B7P2As3Sb2 in R3m
functional: LDA
hole mass (harmonic mean over directions): 0.312 m_e

AgZn2AlS4 in I-42m
functional: r²SCAN+D4
hole mass (harmonic mean over directions): 0.702 m_e

Fr2RbBiH3F3 in Fmm2
functional: PBEsol
hole mass (harmonic mean over directions): 0.979 m_e
highest zone-centre vibration of the computed cell: 1332 cm⁻¹

cubic perovskite YAlO3 in Pm-3m
functional: PBEsol
hole mass (harmonic mean over directions): 0.729 m_e
shear modulus (Hill average): 147.0 GPa
Young's modulus (Hill average): 358.7 GPa
elastic constant C11: 398.7 GPa
elastic constant C12: 121.0 GPa

Rb2LuScS4 in P2/m
functional: PBEsol
hole mass (harmonic mean over directions): 0.470 m_e
shear modulus (Hill average): 31.67 GPa
Young's modulus (Hill average): 78.48 GPa
Poisson's ratio (Hill average): 0.239
longitudinal speed of sound in a polycrystal: 4.572 km/s

YGaO3 in R32
functional: r²SCAN
remark: doubtful
hole mass (harmonic mean over directions): 2.014 m_e

NaRhS2 in R-3m
functional: r²SCAN
hole mass (harmonic mean over directions): 1.389 m_e

Mg2KInS4 in I-42m
functional: TASK
remark: doubtful
hole mass (harmonic mean over directions): 1.664 m_e

La2ZnPdO6 in R-3
functional: optB86b-vdW
hole mass (harmonic mean over directions): 2.293 m_e

gallium niobate in I-4
functional: mBEEF
remark: doubtful
hole mass (harmonic mean over directions): 5.478 m_e

Sr2MgSe3 in P-3m1
functional: PBEsol
hole mass (harmonic mean over directions): 0.375 m_e
shear modulus (Hill average): 28.51 GPa
Young's modulus (Hill average): 72.00 GPa
elastic constant C11: 82.95 GPa
elastic constant C12: 33.30 GPa

Ba3Ca2SnS6 in C2
functional: PBEsol
remark: doubtful
hole mass (harmonic mean over directions): 0.997 m_e

In2SnTe4S in P1
functional: HSE06
hole mass (harmonic mean over directions): 0.326 m_e

CsY2TlTe4 in P-6m2
functional: SCAN
hole mass (harmonic mean over directions): 0.707 m_e

La2ZnPtO6 in R-3
functional: r²SCAN+rVV10
hole mass (harmonic mean over directions): 1.904 m_e

K2MgI4 in I4/mmm
functional: LAK
hole mass (harmonic mean over directions): 1.219 m_e

AlInWO6 in P312
functional: PBEsol
hole mass (harmonic mean over directions): 0.921 m_e
shear modulus (Hill average): 127.5 GPa
Young's modulus (Hill average): 322.7 GPa
highest zone-centre vibration of the computed cell: 830.9 cm⁻¹
energy of mixing from Al2WO6 and In2WO6 in the P-31m structure: 33.20 meV/atom
Poisson's ratio (Hill average): 0.265

Cd4Mg2Se3STe2 in C2
functional: GLLB-SC
remark: doubtful
hole mass (harmonic mean over directions): 0.362 m_e

LiTaRuGe in F-43m
functional: r²SCAN
hole mass (harmonic mean over directions): 0.580 m_e

BaSrMg4As4 in C2/m
functional: WC
hole mass (harmonic mean over directions): 0.241 m_e

scandium(III) selenide in R-3m
functional: optPBE-vdW
hole mass (harmonic mean over directions): 0.760 m_e
shear modulus (Hill average): 18.14 GPa
Young's modulus (Hill average): 45.55 GPa
elastic constant C11: 94.06 GPa
elastic constant C12: 23.73 GPa

RbLiBr2 in P4/nmm
functional: WC
remark: doubtful
hole mass (harmonic mean over directions): 0.797 m_e

Pt2Te2Cl3F in P1
functional: GAM
hole mass (harmonic mean over directions): 1.308 m_e

Au2AlGaS4 in I-4
functional: WC
hole mass (harmonic mean over directions): 0.273 m_e

Ca3SnSe4 in Pm-3m
functional: PBEsol
remark: doubtful: the gap is so narrow that the bands may be inverted
hole mass (harmonic mean over directions): 0.024 m_e

CuInGa4Te8 in P-42m
functional: PBEsol
remark: doubtful: the gap is so narrow that the bands may be inverted
hole mass (harmonic mean over directions): 0.139 m_e

lithium hexafluorotitanate in P-31m
functional: r²SCAN+D3(BJ)
hole mass (harmonic mean over directions): 2.148 m_e

Na2InAlS4 in I-4
functional: PBEsol+D3(BJ)
remark: doubtful: it relaxed to a cell whose proportions differ from the given one's by over 8%
hole mass (harmonic mean over directions): 0.676 m_e

Al5P3As2 in R3m
functional: r²SCAN
hole mass (harmonic mean over directions): 0.377 m_e

KNaZn2P2 in P-3m1
functional: r²SCAN
hole mass (harmonic mean over directions): 0.234 m_e

SrTiF6 in R-3m
functional: mTASK
hole mass (harmonic mean over directions): 2.904 m_e

Cu3VS3Te in R3m
functional: MS-B86bl
hole mass (harmonic mean over directions): 0.594 m_e